Computed values

| Compound | Space group | Case | Theory | Remark | Result |
|---|---|---|---|---|---|
| NbReS3Se | P3m1, #156 | - | HLE17 | - | density of states within about 0.2 eV of the Fermi level 0.773 states/eV per atom |
| Nb5Cu | Cmmm, #65 | - | SG4 | - | density of states within about 0.2 eV of the Fermi level 1.056 states/eV per atom |
| BaMgIn3 | I-4m2 | +0.5% biaxial strain in the (001) plane | r2SCAN | - | density of states within about 0.2 eV of the Fermi level 0.319 states/eV per atom; energy relative to the unstrained cell 0.375 meV/atom; mean in-plane stress, positive in tension 0.381 GPa |
| MoGeO2 | C2/m, #12 | -2% equibiaxial strain in (010) | HSE06 | - | density of states within about 0.2 eV of the Fermi level 0.268 states/eV per atom; mean Fermi velocity 7.227 10⁵ m/s; mean in-plane stress, positive in tension -6.366 GPa |
| BaCuGe3 | I4mm | - | MVS | - | density of states within about 0.2 eV of the Fermi level 0.172 states/eV per atom |
| L12 TaIr3 | Pm-3m, #221 | - | TM | - | density of states within about 0.2 eV of the Fermi level 0.339 states/eV per atom; mean Fermi velocity 6.227 10⁵ m/s |
| MgSc2Zn | Fm-3m, #225 | - | r2SCAN | - | density of states within about 0.2 eV of the Fermi level 0.911 states/eV per atom; mean Fermi velocity 2.765 10⁵ m/s; Drude plasma energy (mean over directions) 2.999 eV; resistivity times mean free path, ρλ (mean over directions) 16.74 10⁻¹⁶ Ω m² |
| CsCl-type PdIn | - | uniaxially strained by +2.25% along [111] | LAK | - | density of states within about 0.2 eV of the Fermi level 0.333 states/eV per atom; mean Fermi velocity 10.75 10⁵ m/s; energy relative to the unstrained cell 2.961 meV/atom; uniaxial stress, positive in tension 2.547 GPa |
| L10 VPt | - | +1% equibiaxial strain in (001) | WC | - | density of states within about 0.2 eV of the Fermi level 0.755 states/eV per atom; mean Fermi velocity 4.193 10⁵ m/s; energy relative to the unstrained cell 4.661 meV/atom; mean in-plane stress, positive in tension 5.045 GPa |
| BaSrPd2Al4 | Amm2, #38 | - | r2SCAN+SOC | - | density of states within about 0.2 eV of the Fermi level 0.407 states/eV per atom |
| Co2Al2Ge | P-3m1, #164 | - | r2SCAN+SOC | - | density of states within about 0.2 eV of the Fermi level 0.608 states/eV per atom |
| Cr3Si-type Mo3Si | - | - | PBEsol | - | density of states within about 0.2 eV of the Fermi level 0.490 states/eV per atom |
| TaNbAu8 | Cmmm | - | r2SCAN+SOC | - | density of states within about 0.2 eV of the Fermi level 0.433 states/eV per atom |
| Be4ZrTi | Immm | - | AM05 | - | density of states within about 0.2 eV of the Fermi level 0.559 states/eV per atom |
| BaPtBiO6 | P312, #149 | - | v2-sregTM | - | density of states within about 0.2 eV of the Fermi level 0.874 states/eV per atom |
| MgZr2Rh | P4mm, #99 | - | PBEsol | - | density of states within about 0.2 eV of the Fermi level 0.494 states/eV per atom; mean Fermi velocity 4.026 10⁵ m/s; shear modulus (Hill average) 53.44 GPa; Young's modulus (Hill average) 135.8 GPa; elastic constant C11 174.9 GPa; elastic constant C12 72.57 GPa |
| Au3AgZn2 | P4/mmm, #123 | - | LDA | - | density of states within about 0.2 eV of the Fermi level 0.243 states/eV per atom |
| Ta2WSiC4 | P3m1, #156 | +0.8% equibiaxial strain in (0001) | HSE06 | - | density of states within about 0.2 eV of the Fermi level 0.367 states/eV per atom; energy relative to the unstrained cell 1.668 meV/atom; mean in-plane stress, positive in tension 2.697 GPa |
| TiGe2 | P6222, #180 | - | LDA | - | density of states within about 0.2 eV of the Fermi level 0.441 states/eV per atom |
| LaCo2B2 | I4/mmm | at 3 GPa | r2SCAN+SOC | - | density of states within about 0.2 eV of the Fermi level 0.403 states/eV per atom |
| TiZrVSe6 | R3, #146 | using the TiZrSnSe6 cell parameters | r2SCAN+rVV10 | - | density of states within about 0.2 eV of the Fermi level 0.407 states/eV per atom; spin polarisation near the Fermi level 67.04 %; largest spin moment on one atom 1.536 μB |
| W3Mo5 | P-4m2 | on the lattice of Ta3Mo5 | r2SCAN | doubtful: the average over energy may be far from the value at the Fermi level itself, and can even change the other way | density of states within about 0.2 eV of the Fermi level 0.515 states/eV per atom |
| CdO | Fm-3m | on the lattice of CaO | LDA | - | density of states within about 0.2 eV of the Fermi level 0.256 states/eV per atom; mean Fermi velocity 2.376 10⁵ m/s |
| Hf6TeSe3 | Amm2, #38 | +1.5% equibiaxial strain in (001) | HSE06+D3(BJ) | - | density of states within about 0.2 eV of the Fermi level 0.289 states/eV per atom; energy relative to the unstrained cell 8.183 meV/atom; mean in-plane stress, positive in tension 4.114 GPa |
| FeIrNi | I4mm, #107 | - | LDA | - | density of states within about 0.2 eV of the Fermi level 1.298 states/eV per atom; mean Fermi velocity 3.096 10⁵ m/s; spin polarisation near the Fermi level 6.83 %; largest spin moment on one atom 2.169 μB |
| Ti4CuAl3 | P3m1, #156 | - | PBEsol | - | density of states within about 0.2 eV of the Fermi level 0.865 states/eV per atom |
| Ti2PdN | P63/mmc | - | PBEsol | - | density of states within about 0.2 eV of the Fermi level 0.784 states/eV per atom; shear modulus (Hill average) 74.55 GPa; Young's modulus (Hill average) 199.4 GPa; elastic constant C11 321.8 GPa; elastic constant C12 160.8 GPa; elastic constant C13 123.9 GPa |
| CaMn2As2 | P21/m, #11 | - | r2SCAN | - | density of states within about 0.2 eV of the Fermi level 0.359 states/eV per atom; spin polarisation near the Fermi level 53.04 %; largest spin moment on one atom 4.194 μB |
| Cr2Pt | Fd-3m, #227 | - | PBEsol | - | density of states within about 0.2 eV of the Fermi level 1.113 states/eV per atom; shear modulus (Hill average) 81.43 GPa; Young's modulus (Hill average) 222.5 GPa; elastic constant C11 418.8 GPa; elastic constant C12 207.1 GPa; elastic constant C44 68.25 GPa |
| V2MoSi | Ama2, #40 | - | PBEsol | doubtful: the average over energy may be far from the value at the Fermi level itself, and can even change the other way | density of states within about 0.2 eV of the Fermi level 0.753 states/eV per atom |
| Sc2Co | I4/mcm, #140 | using the Nb2Co cell parameters | LDA | - | density of states within about 0.2 eV of the Fermi level 1.257 states/eV per atom |
| Nb2Ni | I4/mcm, #140 | - | HSE06 | - | density of states within about 0.2 eV of the Fermi level 0.859 states/eV per atom |